polar orthorhombic (Pca21) HfO2 with N on 6.25% of the anion sites and compensating vacancies on 3.12% of the O sites, stress-free, Hf32O58N4 cell, uniform polarization reversal with the polar and spacer layers swapping roles
functional: DFT-PBEsol
remark: not checked against measurements
polarisation switching barrier: 55.7 meV per formula unit
energy of the polarization-reversed state with respect to the starting state, for a fixed dopant arrangement: 35.9 meV per formula unit
spontaneous polarization P_s (half the switched charge along c): 47.6 μC/cm²

wurtzite AlN with 33.3% In on the cation sublattice, Al32In16N48 SQS (one configuration), (0001) film strained biaxially by 0%, homogeneous +P to -P or reverse switching through the layered hexagonal structure
functional: r²SCAN+rVV10
remark: not checked against measurements
polarisation switching barrier: 522.9 meV per formula unit
energy of the polarization-reversed state with respect to the starting state, for a fixed dopant arrangement: -0.2 meV per formula unit
spontaneous polarization P_s (half the switched charge along c): 125.7 μC/cm²

polar orthorhombic (Pca21) Hf0.5Zr0.5O2 with Ta on 6.25% of the cation sites and N on 3.12% of the anion sites, stress-free, one quasi-random Hf15Zr15Ta2O62N2 cell, uniform polarization reversal with oxygen crossing the cation planes, through Pbcm
functional: DFT-PBEsol
remark: not checked against measurements
polarisation switching barrier: 151.4 meV per formula unit
energy of the polarization-reversed state with respect to the starting state, for a fixed dopant arrangement: 6.0 meV per formula unit
spontaneous polarization P_s (half the switched charge along c): 66.9 μC/cm²

Ti-doped polar orthorhombic Hf0.5Zr0.5O2 (Pca2₁) with Ti on 3.12% of cation sites, σ = 0, Zr16Hf15TiO64 SQS (one configuration), homogeneous P reversal through P4_2/nmc
functional: DFT (LDA)
remark: not checked against measurements
polarisation switching barrier: 53.7 meV per formula unit
energy of the polarization-reversed state with respect to the starting state, for a fixed dopant arrangement: -0.2 meV per formula unit
spontaneous polarization P_s (half the switched charge along c): 57.0 μC/cm²